formula  system  theory  remark  result
antipolar o-HfO2 (Pbca) with 6.25% Er cation substitution compensated by 1.56% vacancies on the O sublattice  Hf30Er2O63 SQS supercell, one configuration, matched to the polar phase's (111) plane at -2% biaxial strain, own lowest-energy orientation  r2SCAN+rVV10  -  Er effective coordination number 6.9; average bond length of Er 2.257 angstrom; Hf effective coordination number 6.7; average bond length of Hf 2.113 angstrom; O effective coordination number 3.4; average bond length of O 2.118 angstrom
anatase TiO2 co-doped with 1 Er on Ti and 1 F on O sites per 16 formula units  most stable configuration found, stress-free, Pm symmetry  r2SCAN+rVV10  not checked against measurements  effective coordination number (ECoN) of Er 5.8; largest erbium shift from the ideal position 0.01 angstrom; largest oxygen shift from the ideal position 0.35 angstrom; largest fluorine shift from the ideal position 0.56 angstrom